Relaxed structures from a DFT study of cyclo[CH(SiCl3)CHCHCHCH] adsorbed on Si-terminated Mo5Si3(110)

They can include metastable forms and reference structures, such as a clean host or a free molecule. Learned potentials proposed many of the starting structures, and made any amorphous part.

A slab (C5Cl3H5Mo30Si25), relaxed in rev-vdW-DF2 with the first 21 atoms held:
68
Lattice="10.0396 0 0 -0.743 10.012 0 0 0 25" pbc="T T F"
Si 9.141 0.834 6
Si 7.344 2.503 6
Si 5.547 4.172 6
Si 3.75 5.84 6
Si 1.953 7.509 6
Si 0.156 9.178 6
Mo 6.842 0.161 7.01
Mo 1.4 1.508 7.01
Mo 3.248 3.498 7.01
Mo 7.846 4.845 7.01
Mo -0.346 6.835 7.01
Mo 4.251 8.183 7.01
Si 4.121 0.834 7.129
Si 0.527 4.172 7.129
Si 6.973 7.509 7.129
Mo 8.93 2.409 8.058
Mo 5.758 2.597 8.058
Mo 5.335 5.746 8.058
Mo 2.164 5.935 8.058
Mo 1.741 9.083 8.058
Mo 8.61 9.272 8.058
Mo 4.999 0.014 9.415
Si 0.779 0.834 9.371
Si 7.45 0.847 9.377
Mo 3.241 1.66 9.415
Mo 1.423 3.357 9.418
Si 3.885 4.183 9.41
Si 7.195 4.171 9.385
Mo -0.358 4.986 9.409
Mo 7.853 6.691 9.435
Si 0.291 7.498 9.378
Si 3.63 7.488 9.386
Mo 6.093 8.329 9.437
Mo 8.956 2.408 10.712
Mo 1.746 9.109 10.726
Mo 8.587 9.246 10.728
Mo 5.74 2.582 10.78
Mo 5.358 5.78 10.827
Mo 2.146 5.933 10.772
Mo 6.841 0.16 11.733
Mo 1.377 1.491 11.724
Mo 7.943 4.868 11.705
Mo -0.347 6.83 11.732
Mo 4.271 8.295 11.709
Si 4.122 0.85 11.784
Mo 3.176 3.441 11.813
Si 0.526 4.173 11.771
Si 6.979 7.511 11.86
Si 7.43 2.526 12.74
Si 9.146 0.821 12.767
Si 5.678 4.184 12.768
Si 3.785 6.007 12.799
Si 1.968 7.577 12.756
Si 0.145 9.178 12.767
C 2.666 4.132 14.179
H 1.622 4.447 14.197
C 3.084 2.807 14.265
H 2.388 1.971 14.372
H 5.118 1.962 14.398
C 3.773 5.103 14.497
C 5.019 4.178 14.572
C 4.476 2.748 14.848
H 5.786 4.529 15.276
H 3.589 5.718 15.391
Si 4.417 2.26 16.66
Cl 3.587 0.387 16.815
Cl 6.329 2.214 17.4
Cl 3.299 3.579 17.765

A slab (C5Cl3H5Mo30Si25), relaxed in rev-vdW-DF2 with the first 21 atoms held:
68
Lattice="10.0396 0 0 -0.743 10.012 0 0 0 25" pbc="T T F"
Si 9.141 0.834 6
Si 7.344 2.503 6
Si 5.547 4.172 6
Si 3.75 5.84 6
Si 1.953 7.509 6
Si 0.156 9.178 6
Mo 6.842 0.161 7.01
Mo 1.4 1.508 7.01
Mo 3.248 3.498 7.01
Mo 7.846 4.845 7.01
Mo -0.346 6.835 7.01
Mo 4.251 8.183 7.01
Si 4.121 0.834 7.129
Si 0.527 4.172 7.129
Si 6.973 7.509 7.129
Mo 8.93 2.409 8.058
Mo 5.758 2.597 8.058
Mo 5.335 5.746 8.058
Mo 2.164 5.935 8.058
Mo 1.741 9.083 8.058
Mo 8.61 9.272 8.058
Mo 5 0.015 9.436
Si 0.779 0.808 9.388
Si 7.472 0.822 9.377
Mo 3.239 1.65 9.435
Mo 1.404 3.35 9.416
Si 3.86 4.175 9.377
Si 7.225 4.177 9.367
Mo -0.347 5.005 9.42
Mo 7.868 6.699 9.42
Si 0.29 7.521 9.418
Si 3.599 7.511 9.388
Mo 6.088 8.323 9.416
Mo 8.933 2.445 10.695
Mo 5.739 2.577 10.723
Mo 5.371 5.752 10.695
Mo 2.153 5.908 10.778
Mo 1.762 9.106 10.835
Mo 8.583 9.259 10.777
Mo 6.839 0.16 11.738
Mo 1.424 1.61 11.715
Mo 3.248 3.495 11.738
Mo 7.838 4.836 11.712
Mo 4.352 8.214 11.714
Si 0.525 4.182 11.796
Mo -0.394 6.783 11.826
Si 6.983 7.507 11.796
Si 4.126 0.84 11.854
Si 9.152 0.951 12.713
Si 3.864 5.861 12.713
Si 7.341 2.521 12.753
Si 5.565 4.17 12.753
Si 2.102 7.491 12.783
Si 0.123 9.323 12.782
C 0.218 6.423 14.347
C 9.244 7.356 14.344
H 0.088 5.344 14.399
H 8.18 7.136 14.398
C 1.538 7.117 14.601
C -0.214 8.729 14.597
H 2.289 6.515 15.128
H 1.874 9.242 15.121
H 9.162 9.429 15.122
C 1.133 8.436 15.29
Si 1.013 8.308 17.163
Cl -0.278 6.84 17.786
Cl 1.107 0.096 17.907
Cl 2.88 7.894 17.911

A slab (C5Cl3H5Mo30Si25), relaxed in rev-vdW-DF2 with the first 21 atoms held:
68
Lattice="10.0396 0 0 -0.743 10.012 0 0 0 25" pbc="T T F"
Si 9.141 0.834 6
Si 7.344 2.503 6
Si 5.547 4.172 6
Si 3.75 5.84 6
Si 1.953 7.509 6
Si 0.156 9.178 6
Mo 6.842 0.161 7.01
Mo 1.4 1.508 7.01
Mo 3.248 3.498 7.01
Mo 7.846 4.845 7.01
Mo -0.346 6.835 7.01
Mo 4.251 8.183 7.01
Si 4.121 0.834 7.129
Si 0.527 4.172 7.129
Si 6.973 7.509 7.129
Mo 8.93 2.409 8.058
Mo 5.758 2.597 8.058
Mo 5.335 5.746 8.058
Mo 2.164 5.935 8.058
Mo 1.741 9.083 8.058
Mo 8.61 9.272 8.058
Mo 5.001 0.014 9.437
Si 0.763 0.845 9.378
Si 7.464 0.855 9.386
Mo 3.241 1.652 9.435
Mo 1.412 3.357 9.409
Si 3.899 4.172 9.385
Si 7.21 4.16 9.41
Mo -0.368 4.986 9.419
Mo 7.853 6.683 9.416
Si 0.275 7.509 9.371
Si 3.644 7.496 9.378
Mo 6.095 8.329 9.415
Mo 2.138 5.935 10.712
Mo 1.764 9.109 10.728
Mo 8.605 9.246 10.725
Mo 8.948 2.41 10.772
Mo 5.736 2.563 10.826
Mo 5.354 5.761 10.78
Mo 6.823 0.047 11.708
Mo 1.401 1.513 11.732
Mo 3.151 3.475 11.704
Mo -0.322 6.851 11.723
Mo 4.253 8.182 11.733
Si 0.528 4.171 11.771
Mo 7.917 4.901 11.814
Si 6.972 7.492 11.786
Si 4.115 0.832 11.86
Si 3.664 5.816 12.741
Si 9.126 0.765 12.756
Si 7.307 2.334 12.798
Si 5.417 4.158 12.768
Si 1.948 7.521 12.767
Si 0.166 9.176 12.767
H 9.471 3.89 14.197
C 8.427 4.206 14.181
C 8.009 5.53 14.27
H 5.976 6.377 14.406
H 8.705 6.366 14.377
C 7.319 3.235 14.497
C 6.073 4.16 14.573
C 6.618 5.589 14.853
H 5.305 3.807 15.275
H 7.502 2.617 15.39
Si 6.678 6.069 16.667
Cl 7.496 7.948 16.828
Cl 4.769 6.098 17.415
Cl 7.81 4.753 17.763

A slab (C5Cl3H5Mo30Si25), relaxed in rev-vdW-DF2 with the first 21 atoms held:
68
Lattice="10.0396 0 0 -0.743 10.012 0 0 0 25" pbc="T T F"
Si 9.141 0.834 6
Si 7.344 2.503 6
Si 5.547 4.172 6
Si 3.75 5.84 6
Si 1.953 7.509 6
Si 0.156 9.178 6
Mo 6.842 0.161 7.01
Mo 1.4 1.508 7.01
Mo 3.248 3.498 7.01
Mo 7.846 4.845 7.01
Mo -0.346 6.835 7.01
Mo 4.251 8.183 7.01
Si 4.121 0.834 7.129
Si 0.527 4.172 7.129
Si 6.973 7.509 7.129
Mo 8.93 2.409 8.058
Mo 5.758 2.597 8.058
Mo 5.335 5.746 8.058
Mo 2.164 5.935 8.058
Mo 1.741 9.083 8.058
Mo 8.61 9.272 8.058
Mo 4.996 0.013 9.434
Si 0.757 0.852 9.379
Si 7.457 0.867 9.383
Mo 3.237 1.645 9.436
Mo 1.416 3.365 9.431
Si 7.195 4.14 9.378
Si 3.907 4.16 9.381
Mo -0.359 4.988 9.419
Mo 7.852 6.685 9.42
Si 0.278 7.511 9.376
Si 3.645 7.494 9.378
Mo 6.103 8.337 9.43
Mo 2.138 5.923 10.72
Mo 1.757 9.1 10.731
Mo 8.599 9.248 10.725
Mo 8.963 2.426 10.761
Mo 5.733 2.567 10.843
Mo 5.352 5.779 10.754
Mo 6.839 0.089 11.704
Mo 1.42 1.513 11.732
Mo 3.175 3.49 11.702
Mo 7.878 4.88 11.675
Mo -0.352 6.829 11.731
Mo 4.254 8.202 11.728
Si 6.987 7.491 11.848
Si 4.13 0.842 11.858
Si 0.509 4.185 11.85
Si 3.694 5.829 12.732
Si 9.132 0.778 12.751
Si 7.397 2.496 12.813
Si 5.533 4.222 12.804
Si 1.952 7.516 12.757
Si 0.162 9.177 12.758
H 3.61 3.059 14.515
C 6.884 2.698 14.688
C 5.732 3.753 14.667
C 6.237 1.453 15.197
C 4.471 3.024 15.226
H 6.008 4.657 15.233
H 6.782 0.513 15.307
H 7.769 3.016 15.264
C 4.928 1.609 15.445
H 4.252 0.821 15.779
Cl 3.19 5.738 16.396
Si 3.788 3.806 16.784
Cl 2.159 2.741 17.44
Cl 5.212 3.856 18.259
